Simulation summary

amorphous HfO2 with 6.7 OH per nm², reaction O-H* + Ru(tmm)(CO)3 → O-Ru(CO)3(tmm·H)* (Ru(tmm)(CO)3 = tricarbonyl(trimethylenemethane)ruthenium) at a full inhibitor layer of bis(dimethylamino)dimethylsilane (bound by SiMe2(NMe2)2 + H* → SiC4H12N* + C2H7N; 1.7 per nm²), less one molecule per cell,, 1.19 nm² cell / r²SCAN+rVV10 (remark: not checked against measurements; one patch of a glass that a learned potential made) / TS energy relative to separated reactants: 0.71 eV / E_a from the adsorbed state: 1.64 eV / change in transition-state energy due to the inhibitor (inhibited − uninhibited, most favorable site on each): 0.42 eV / ΔE_rxn (separated reactants → adsorbed products): -0.52 eV
clean Ru(0001), reaction [C6H17N2Si]* + Hf(NMe2)4 → NMe2* + [C6H17N2Si]Hf(NMe2)3* (Hf(NMe2)4 = tetrakis(dimethylamido)hafnium) at a full inhibitor layer of bis(dimethylamino)dimethylsilane (bound by SiMe2(NMe2)2 → SiC6H17N2* + ½ H2; 1.9 per nm²), 1.57 nm² periodic slab, gas held at 10 Pa / transition-state theory on r²SCAN+rVV10 (remark: not checked against measurements; from a constrained structure, not a true saddle; with estimated vibrations) / log10 of the forward prefactor in s⁻¹ at 250 °C, with the adsorbed state as the initial state: 8.6 / log k (base 10, k in s⁻¹) for the surface reaction from the adsorbed state at 250 °C: -12.8
formation of Al(CH₃CH(CH₂)CH₃)2Cl* and NiCl* from Al(CH₃CH(CH₂)CH₃)2* and NiCl₂* on the Al/Ni termination of NiAl(110) / optB88-vdW//rev-vdW-DF2 (remark: the same calculation in rev-vdW-DF2 missed its lab check; the saddle has no imaginary mode on a rigid slab) / ΔE‡ from the separately adsorbed reactants: 0.40 eV
bare Pnma-NiSi(010) (shortest cell edge along b), Si atom (in SiH3; bonded to 3 H, and to 2 Ni and Si of the surface) of reacted SiH3Cl (split into SiH3 (on Ni and Si) and Cl (on Si)), coverage 0.89 × 10¹⁴ cm⁻² / PBEsol ΔSCF on r²SCAN+rVV10 geometries (remark: its lab check passed, but had no case like this; the thin slab distorts; the surface is metastable, as it has a lower form; other products may be lower) / E_B(Si 2p3/2) (E_F = 0, calibrated to one experimental line): 100.15 eV / Si 2p3/2 BE shift from the substrate signal: 0.38 eV
a-ZrO₂ with Pt(111) top and bottom electrodes, Pt atom (bonded to 12 Pt at 2.74 to 2.83 Å; 4.6 Å into the electrode from the electrode's outer plane) in a stack / PBEsol ΔSCF on r²SCAN geometries (remark: atoms' shifts narrowly missed their lab check; one small model of the interface) / Pt 4f chemical shift from the mean binding energy in the electrode interior: 0.01 eV / initial-state contribution to the Pt 4f core-level shift relative to the mean line inside the electrode: 0.01 eV / final-state (screening) contribution to the Pt 4f binding-energy shift, referenced to the electrode-interior average: 0.00 eV
a-InGaZnO (In:Ga:Zn = 2:2:1), Ga atom (bonded to 5 O at 1.84 to 2.16 Å), defect-free, melt-quenched sample 7 / LAK on r²SCAN geometries (remark: such values missed their lab check; a learned potential made the glass) / ⁷¹Ga quadrupole coupling C_Q (eQV_zz/h): 13.8 MHz
a shorted capacitor of wurtzite Ga0.67Sc0.33N (0001) between Nb-ended NbN(111) electrodes, 8 cation planes thick, ordered alloy with zigzag chains of the rarer cation, rock-salt NbN strained to fit the film, abrupt single-domain model / r²SCAN+rVV10 (remark: not checked against measurements) / second in-plane principal strain ε_2 of the electrode lattice-matched to the film (tension positive): 6.2 % / maximum in-plane principal strain applied to the electrode to match the film (positive for tension): 6.2 %
(101) face of alpha-cristobalite SiO₂ carrying 4.9 hydroxyls per square nanometre as single silanols, Cl atom (in C2H5Cl3Mo; bonded to Mo; accepting an H bond from O) of the adsorbed product of the step O-MoCl4* + BEt3 → O-MoEtCl3* + BEt2Cl (earlier: MoCl5 binds at O-H and loses Cl as HCl), coverage 0.61 × 10¹⁴ cm⁻² / HSE06 ΔSCF on r²SCAN+rVV10 geometries (remark: its lab check passed, but had no case like this; the product may have lower forms) / Cl 2p3/2 XPS binding energy referred to the vacuum level of the surface before adsorption and calibrated to a single measured peak: 205.27 eV
zinc blende InP (space group F-43m), Li-on-In substitution (Li_In), q = -2, n_def = 1 × 10²⁰ cm⁻³, no scattering by free carriers / r²SCAN + T-matrix and Boltzmann transport (remark: this method missed its lab check on dopants that give free carriers; the change in the bonds probably reaches beyond the atoms calculated) / average defect scattering rate of 0.5 THz phonons from mass contrast alone: 0.043 ns⁻¹ / average defect scattering rate of 1 THz phonons from mass contrast alone: 0.73 ns⁻¹ / average defect scattering rate of 1.5 THz phonons from mass contrast alone: 4.4 ns⁻¹ / average defect scattering rate of 2 THz phonons from mass contrast alone: 18 ns⁻¹ / average defect scattering rate of 3 THz phonons from mass contrast alone: 94 ns⁻¹
amorphous Ta2O5 with 4.7 OH per nm², reaction O-H* + Ru(tmm)(CO)3 → O-Ru(CO)3(tmm·H)* (Ru(tmm)(CO)3 = tricarbonyl(trimethylenemethane)ruthenium) at a full inhibitor layer of aniline (bound by aniline + OH* → C6H6N* + H2O; 3.9 per nm²), less one molecule per cell,, 1.27 nm² cell / r²SCAN+rVV10 (remark: one patch of a glass that a learned potential made; the slab has a lower form) / transition-state H–C distance (reacting atoms): 1.28 angstrom / transition-state Ru–O distance (reacting atoms): 3.03 angstrom / transition-state O–H distance (reacting atoms): 1.50 angstrom / transition-state Ru–C distance (reacting atoms): 2.37 angstrom
B-substituted wurtzite AlN (8.33% cation-site substitution), (0001) film, 0% epitaxial strain, one Al₄₄B₄N₄₈ SQS supercell / r²SCAN+rVV10 (remark: not checked against measurements) / κ_⊥ (static, perpendicular to c, fixed strain): 8.15 / ε_33^S (static): 9.61
H₂S adsorbed on fluorinated wurtzite ZnO(0001), with 5.6 bridging F per nm², coverage 0.92 per nm², reacted: split into SH (on Zn) and H (on F), 1 S-H bond opened / ωB97M-V//r²SCAN+rVV10 (remark: not checked against measurements; the slab has an unscreened polarization field; other products may be lower) / energy of reactive adsorption from the gas phase, negative for exothermic adsorption: -0.86 eV
bond scission of adsorbed MoO₂I that gives MoOI* and O* on molybdenum (110) / r²SCAN+rVV10//rev-vdW-DF2 (remark: the same calculation in rev-vdW-DF2 missed its lab check; a bond is so stretched that an adsorbate may be little more than its pieces; the saddle has no imaginary mode on a rigid slab; an earlier saddle may be higher) / activation energy from the adsorbed reactant: 0.30 eV
the gas-phase reaction HfCp2(OH)2 → HfCp2(OH) + OH / r²SCAN-D4//PBE0-D3(BJ) (remark: not checked against measurements) / bond dissociation enthalpy, ΔH_298: 458.5 kJ/mol
monoclinic ZrO2 (space group P21/c), F on O's site next to a vacancy of O, charge 0, spin 1/2, on the O site with 4 Zr at a mean 2.21 Å and the O site with 3 Zr at a mean 2.09 Å, about C1 symmetry, nucleus: Zr with 6 O at 2.04 to 2.31 Å, 3.33 Å from the atom with the most spin / HSE06 hybrid DFT / integrated spin magnetization in the atom's Voronoi volume: 0.053 electrons / site-projected net spin of s character (PAW sphere): 0.002 electrons / d-projected spin magnetization within the atom's PAW sphere: 0.031 electrons
zinc blende GaAs (space group F-43m), Si–Si complex (Si_Ga–Si_As), charge 0, C3v symmetry, local vibrational mode: the 3rd highest of 4, 2-fold degenerate / HSE06 at r²SCAN's lattice / harmonic frequency calculated in the 64-atom host supercell with one k-point: 365 cm^-1
transition state of the gas-phase ligand exchange Ir(acac)(cod) + AlH3 → IrH(cod) + AlH2(acac), singlet path, step 2 of 2; acac: acetylacetonate, cod: 1,5-cyclooctadiene / ωB97X-D3(BJ) / Ir–O separation for the bond that undergoes scission in the reaction: 2.51 angstrom / Mayer bond index of the Ir-O bond that the reaction cleaves: 0.14 / Al–H separation for the bond that undergoes scission in the reaction: 1.80 angstrom / Mayer bond index of the Al-H bond that the reaction cleaves: 0.42 / r_Ir–H (bond formed during the reaction): 1.72 angstrom / Ir-H Mayer bond order (bond formed by the reaction): 0.53
AlN(10-10) slab with a single H adsorbed on every top-layer N and a single NH₂ on every top-layer Al, band of the antisymmetric N-H stretch of weakly hydrogen-bonded NH2 bonded to Al (6 modes per cell) at the reacting site before the step N-H* + MoO2Cl2 → N-MoO2Cl* + HCl, computational cell 0.9 nm² in area / r²SCAN+rVV10 (remark: not checked against measurements) / I_IR per cell (E ⊥ surface): 2.0 km/mol
gas-phase reaction SbF2 → SbF + F / a collision-limit estimate on ωB97M(2)//PBE0-D3(BJ) (remark: not checked against measurements) / upper-bound log10 k(p→∞) at 200 °C, with k in s⁻¹: -32.7 / upper-bound log10 k(p→∞) at 300 °C, with k in s⁻¹: -24.2 / upper-bound log10 k(p→∞) at 400 °C, with k in s⁻¹: -18.3
low-density a-SiO₂ with one extra In atom, E_F at midgap / DD-PBE0 on r²SCAN geometries (remark: not checked against measurements; the glass is a bond-switching model) / energetically favoured charge state: 1 e
perovskite (SrTiO₃)_8 containing 5 substitutional Sn at Ti positions, one quasirandom arrangement, vanishing stress tensor, sp. gr. P1 / HSE06 on r²SCAN+rVV10 geometries (remark: not checked against measurements; its symmetry isn't settled) / calculated bandgap energy: 4.38 eV
α-GaN, antisite Ga on the N sublattice (Ga_N), charge +2, spin 1, about C3v symmetry, nucleus: N with 4 Ga at 1.89 to 2.00 Å, 3.15 Å from the atom with the most spin, mean of 3 alike / HSE06 hybrid DFT / p-projected spin magnetization within the atom's PAW sphere: 0.004 electrons
a Si dangling bond (backed by three C) near the interface of Al2O3 on 4H-SiC(0001), 0.9 Å into the 4H-SiC from interface 1, the Si face, (0001), of 4H-SiC against Al2O3, total charge 0, reaction: Si• + H2 → Si-H + H / r2SCAN meta-GGA (remark: one path at one site in one model; the H2 is bound to the site; the same calculation in HSE06 missed its lab check) / E_IS relative to neutral DB + H₂(g): 0.86 eV / reaction energy referenced to isolated reactants, with the products fully separated: 0.90 eV
tetragonal (P42/nmc) HfO2 with Zn on 9.38% of the cation sites and compensating vacancies on 4.69% of the O sites, stress-free, one quasi-random Hf29Zn3O61 cell / r2SCAN meta-GGA (remark: the same calculation in r2SCAN+rVV10 missed its lab check; the tetragonal cell is distorted, and is tetragonal only on average) / relative energy with respect to the ferroelectric Pca2_1 phase: -29.5 meV per formula unit
polar orthorhombic (Pca21) HfO2 with Al on 6.25% of the cation sites, compensating vacancies on 1.56% of the O sites and uncompensated vacancies on 1.56% of the O sites, stress-free, one quasi-random Hf30Al2O62 cell, lowest unconstrained path found for polarization reversal in 32 formula units / HSE06 on r²SCAN+rVV10 geometries (remark: not checked against measurements; the saddle is unconfirmed; a path that begins at a vacancy wasn't tried) / barrier height for polarization switching: 56.5 meV per formula unit
a-Al₂O₃ (7.2 OH/nm²), reaction [C5HF6O2]* + MoO2Cl2 → Cl* + [C5HF6O2]MoO2Cl at a full inhibitor layer of hexafluoroacetylacetone (enol) (bound by Hhfac + OH* → C5HO2F6* + H2O; 2.7 per nm²), less one molecule per cell,, 1.11 nm² periodic slab, gas held at 10 Pa / transition-state theory on ωB97M-V//r²SCAN+rVV10 (remark: not checked against measurements; from a constrained structure, not a true saddle; one patch of a glass that a learned potential made; the constraint may raise the top; the products lie above the transition state; the slab has a lower form; with estimated vibrations) / log10 of net reaction events per site per second at 250 °C, disregarding competing reactions: -6.9 / log10 of net reaction events per site per second at 400 °C, disregarding competing reactions: -5.9 / log10 of net reaction events per site per second at 550 °C, disregarding competing reactions: -5.3
Al vacancy on Al-terminated D023 Al3Zr(101), non-reconstructed surface, lowest-γ termination / GGA-PBEsol (remark: the same calculation in r2SCAN missed its lab check on pure metals' adatoms; a lower path may exist) / migration energy E_m for motion across [010]: 2.69 eV / effective diffusion barrier across [010], formation energy plus migration barrier, stoichiometric crystal at 300 °C: 3.12 eV
hydrogenated amorphous silicon nitride (SiN:H) with 20% H (modelled as Si44N62H26), reaction Si-H + NH3 → Si-NH2 + H2 of one molecule with one Si-H bond, at one 1.48 Å bond picked for a low transition state, with the attacked Si bonded to H at 1.48, N at 1.78, N at 1.81 and N at 1.82 Å, and the leaving H to 1 Si / r²SCAN+rVV10 (remark: barely checked against measurements; the glass is a bond-switching model; probably about 0.2 eV too low, to judge by coupled cluster on molecules) / transition-state energy relative to the gas-phase molecule and pristine glass: 0.77 eV / activation energy relative to the molecule's lowest-energy state next to the bond: 1.43 eV
OH/H-terminated Si(100)-(2×1) (one of each per dimer, all OH on the same side of the dimer row), reaction O-H* + InMe3 → O-InMe2* + CH4 (first ligand exchange), simulation box cross-sectional area: 1.18 nm2 / r²SCAN+rVV10 (remark: its k-points omit Γ, so the gap may be too wide) / vacuum-aligned highest occupied eigenvalue of the initial slab: -4.94 eV / energy of the slab's lowest unoccupied state relative to the vacuum level before reaction: -3.39 eV / ε_HOMO of the product slab relative to the vacuum level after removal of any volatile product: -4.66 eV
IrF4 adsorbed on Si-terminated IrSi(011) (axes b < a < c) / rev-vdW-DF2 (remark: this method missed its lab check; some starts fell apart, so it may be short-lived) / ΔE_ads (negative for stable adsorption): -4.53 eV / formation energy w.r.t. Ir(s) + HF(g) + H₂(g): 0.26 eV
an isolated pair of neutral Mg and Cu atoms, lowest electronic state found, classical scattering by the repulsive part of the potential, by centre-of-mass energy / scalar-relativistic MP2 (remark: not checked against measurements) / σ_MT(E = 100 eV): 2.82 Å² / σ_MT(E = 300 eV): 1.68 Å² / σ_MT(E = 1000 eV): 0.802 Å² / σ_MT(E = 3000 eV): 0.367 Å²
adsorbed WO(OH)Cl₂ on Si-terminated tetragonal WSi₂(112) / optB88-vdW//rev-vdW-DF2 (remark: the same calculation in rev-vdW-DF2 missed its lab check; the surface itself rearranges) / formation energy relative to W(s), HCl(g), H₂O(g) and H₂(g): -3.67 eV